Simulation summary

carbon-doped oxide (SiCOH) with two CH3 for every three Si (amorphous Si₂₇C₁₈O₄₅H₅₄ model), one triplet O2 molecule; rev-vdW-DF2 on r2SCAN+rVV10 geometries (remark: not checked against measurements; the glass is a bond-switching model; the search can miss sites where the gas takes an electron or reacts); solution energy at the lowest site (from the free gas, negative if bound, median over 5 cells) -0.23 eV
amorphous SiO2 with 4.1 OH per nm², carrying the product of O-H* + MoOF4 → O-MoOF3* + HF, reaction MoOF3* + H2 → MoHOF2* + HF, 1.45 nm² cell, gas at 10 Pa; transition-state theory on r2SCAN+rVV10 (remark: not checked against measurements; one patch of a glass that a learned potential made; the slab has a lower form); log10 of the net rate per site in s⁻¹, ignoring competing reactions (150 °C) -17.4; log10 of the net rate per site in s⁻¹, ignoring competing reactions (250 °C) -13.6; log10 of the net rate per site in s⁻¹, ignoring competing reactions (350 °C) -11.1; log10 of the net rate per site in s⁻¹, ignoring competing reactions (450 °C) -9.2
Al(Me-amd)(CH3) adsorbed on Ni(111), Me-amd: N,N'-dimethylacetamidinate; rev-vdW-DF2 (remark: this method missed its lab check); formation energy (against Al(s), CH4(g), NH3(g) and H2(g)) 2.00 eV
V_O + 2 F near the a-SiO₂/a-InGaZnO₄ interface, depth in a-SiO₂ = 5.6 Å, relative to interface 1; hybrid DFT (HSE06) (remark: one site in one model; the defect moves or rebonds away from this site; this method missed its lab check); transition level above valence band of amorphous InGaZnO4 (+2/+1) 0.20 eV
a-InGaZnO₄ with interstitial H, averaged over 6 sites with the hydroxyl O coordinated by 2 In and 1 Ga; hybrid DFT (HSE06) (remark: a learned potential made the glass; not checked against measurements); lowest single-hop barrier (charge +1, the proton moves to another O) 0.58 eV
Cu2O(100) with 5.6 bridging OH per nm² (a model of copper's native oxide), bis(ethylcyclopentadienyl)ruthenium adsorbed on a full inhibitor layer of aniline (bound by aniline + OH* → C6H6N* + H2O; 4.2 per nm²), less one molecule per cell,, 1.43 nm² cell, gas at 10 Pa; transition-state theory on rev-vdW-DF2//r2SCAN+rVV10 (remark: not checked against measurements; with estimated vibrations); log10 of the equilibrium fractional coverage by the intact molecule, ignoring reactions (250 °C) -8.6
gaseous SiHFI, name: fluoroiodosilyl radical; binary-encounter-Bethe (BEB) theory on Hartree-Fock orbitals with an ωB97M-V threshold (remark: not checked against measurements); electron-impact ionization rate coefficient (Maxwellian electrons, kT = 2 eV) 4.2e-16 m³/s; electron-impact ionization rate coefficient (Maxwellian electrons, kT = 3 eV) 3e-15 m³/s; electron-impact ionization rate coefficient (Maxwellian electrons, kT = 5 eV) 1.7e-14 m³/s; electron-impact ionization rate coefficient (Maxwellian electrons, kT = 10 eV) 7.5e-14 m³/s
amorphous ternary oxide containing indium and zinc in a mole ratio of 1 to 3, O atom (neighbours In at 2.16 Å (which has 6 O), In at 2.16 Å (6 O), In at 2.18 Å (5 O), In at 2.32 Å (6 O)), melt-quench model no. 1, without defects; DFT (r2SCAN) (remark: not checked against measurements; a learned potential made the glass); initial-state O 1s binding-energy shift (relative to its element's mean in the defect-free film) -0.15 eV